First-principles data

| Compound | Symmetry | System | Theory | Remark | Result |
|---|---|---|---|---|---|
| MoPbO4 | I41/amd, tetragonal | - | r²SCAN-L | - | theoretical smallest direct gap 3.002 eV |
| W4Se5S3 | Cm | +1.5% uniaxial strain along [010], other dimensions held | rev-vdW-DF2 | - | energy relative to the unstrained cell 2.634 meV/atom; uniaxial stress, positive in tension 2.944 GPa |
| SrO2 | Pa-3, cubic | - | TM | - | hole mass (harmonic mean over directions) 1.698 m_e |
| Ru4NbGe3 | I4/mmm, tetragonal | - | PET-OMat-S (machine-learned potential) | without LO-TO splitting | top optical phonon 266 cm-1 |
| C10H9BrClNO2 | P21, monoclinic | under 8 GPa pressure | r²SCAN+D3(BJ) | - | hole mass (harmonic mean over directions) 2.480 m_e |
| FeAc2NaSe6 | Fm-3m, cubic | - | PBEsol | - | volume 23.7 Å³/atom |
| NiGd2BaO5 | Immm, orthorhombic | - | BEEF-vdW | - | net moment 1.78 μB/atom |
| BiInKH | P3m1, trigonal | - | PET-OMat-S (machine-learned potential) | - | shear modulus (Hill average) 14.75 GPa; Young's modulus (Hill average) 35.55 GPa; elastic constant C11 53.39 GPa; elastic constant C12 15.41 GPa; elastic constant C13 3.78 GPa; elastic constant C33 35.17 GPa |
| ordered AlP0.8Sb0.2 | R3m, rhombohedral | ε_[0001] = +0.75%, uniaxial | WC | - | theoretical band gap 0.00 eV |
| Mg5CaAs4 | P-3m1, trigonal | - | HSEsol | - | theoretical smallest direct gap 1.902 eV; hole mass (harmonic mean over directions) 0.240 m_e |
| SnZnO3 | R32, rhombohedral | - | r²SCAN | - | energy of formation -1.72 eV/atom |
| Ag2CaSi2 | I4/mmm, tetragonal | +1.2% (100) biaxial strain | HSE06 | - | theoretical band gap 0.00 eV |
| GaIn5As3Sb3 | P3m1, trigonal | - | r²SCAN | - | volume 30.9 Å³/atom |
| SrNbPS2 | P4/mmm | - | r²SCAN | - | volume 22.8 Å³/atom |
| Ga2ZnAg2S5 | Cm, monoclinic | -1.5% biaxial strain in (001), no Poisson relaxation | PBEsol | - | theoretical band gap 0.59 eV |
| Zr5Te4 | I4/m, tetragonal | - | MS-PBEl | - | density of states within about 0.2 eV of the Fermi level 0.598 states/eV per atom |
| Ir3ZrGe4 | Pm, monoclinic | - | MACE-MPA-0 (machine-learned potential) | - | lowest optical phonon at the zone centre (negative if imaginary) 64.48 cm⁻¹ |
| Sc5Ag4Al | P4/mmm | - | r²SCAN | - | volume 19.8 Å³/atom |
| ordered In0.5Ga0.5Sb | R-3m, rhombohedral | - | PBEsol+D3 | - | density of states within about 0.2 eV of the Fermi level 0.591 states/eV per atom; mean Fermi velocity 8.826 10⁵ m/s |
| monoclinic TaBiBa2O6 | - | +3% biaxial strain in (010), no Poisson relaxation | HSE06 | - | mean electron mass 0.51 m_e |
| Pd7Mo | P-6m2, hexagonal | - | SevenNet-l3i5 (machine-learned potential) | - | energy of formation -0.04 eV/atom |
| ZnLiCa2Ba2 | Amm2, orthorhombic | - | PBEsol | - | energy of formation -0.04 eV/atom |
| BiSr2I | P4/mmm, tetragonal | constrained to the Ca2BiI lattice | WC | - | density of states within about 0.2 eV of the Fermi level 0.125 states/eV per atom; shear modulus (Hill average) 19.73 GPa; Young's modulus (Hill average) 52.60 GPa; elastic constant C11 70.58 GPa; elastic constant C12 61.27 GPa; elastic constant C13 11.34 GPa |
| VRu3 | P63/mmc | +5.4% shear strain between [0001] and [11-20] | revTPSS | - | density of states within about 0.2 eV of the Fermi level 1.297 states/eV per atom |
| FeSn2TaO8 | Immm | - | MACE-MPA-0 (machine-learned potential) | not the ground state; without LO-TO splitting | top optical phonon 760 cm-1 |
| Ga4Al4P5As3 | Pmm2 | - | r²SCAN | doubtful | mean electron mass 0.29 m_e |
| TiTaCr2N4 | Pmm2 | at 4.5 GPa | mBEEF | doubtful | density of states within about 0.2 eV of the Fermi level 0.400 states/eV per atom; spin polarisation near the Fermi level 2.75 %; largest spin moment on one atom 2.626 μB |
| WTiN2 | P3m1, trigonal | ε_[1-100] = +0.8%, uniaxial | MACE-MPA-0 (machine-learned potential) | doubtful: it relaxed to a cell whose proportions differ from the given one's by over 8% | energy relative to the unstrained cell -0.696 meV/atom; uniaxial stress, positive in tension -1.349 GPa |
| SnScCl5 | Immm, orthorhombic | - | PBEsol | - | energy of formation -1.60 eV/atom |
| CoRhCaP2 | I-4m2, tetragonal | +1.5% (100) biaxial strain | N12 | - | theoretical band gap 0.00 eV |
| Mg2HgSSe2 | Cmc21 | - | MACE-MPA-0 (machine-learned potential) | - | shear modulus (Hill average) 16.28 GPa; Young's modulus (Hill average) 43.72 GPa; Poisson's ratio (Hill average) 0.342; longitudinal speed of sound in a polycrystal 3.893 km/s; transverse speed of sound in a polycrystal 1.906 km/s; elastic Debye temperature 212.2 K |
| AlRuCrHf | F-43m, cubic | - | WC | doubtful: the k-mesh, or the interpolation on it, may be too coarse | net moment 0.75 μB/atom |